Calculated properties

Compound  Case  Method  Remark  E_t − E_v (0/-1), In0.5Ga0.5P [eV]  E_C − E_t (0/-1, In0.5Ga0.5P) [eV]
P vacancy near the interface of coherently strained In0.5Ga0.5P on GaAs(001)  3.5 Å from interface 1 on the In0.5Ga0.5P side, at a site with 2 Ga and 2 In nearest neighbours  DFT-HSE06  one site in one model; this method missed its lab check  1.20  0.56